Computed values

bare Ta(110), surface Ta atom (bonded to 14 Ta, and to N of the adsorbate; 2.2 Å below the adsorbate-free surface's top heavy atom) beside reacted NO (split into N (on Ta) and O (on Ta)), coverage 0.81 per nm²; r²SCAN+rVV10 (remark: other products may be lower); shortest bond length Ta-Ta 2.84 Å; longest bond length Ta-Ta 3.36 Å; bond length Ta-N (to the adsorbate) 2.41 Å